- hafnium diselenide in P21/c: DFT-r2SCAN V/N 23.3 Å³/atom
- ordered In0.4Al0.6As0.2P0.8 in R3m: DFT-r2SCAN V/N 23.0 Å³/atom